| Crystal | Symmetry | Functional | Result |
|---|---|---|---|
| RhPtAl$_2$(331) surface | Fm-3m, #225 | DFT-PBEsol | E$_{surf}$ 1.6 J/m2 |
| Hf$_5$Ge$_3$N(10-10) surface | P6$_3$/mcm, #193 | DFT (r2SCAN) | work function 4.3 eV |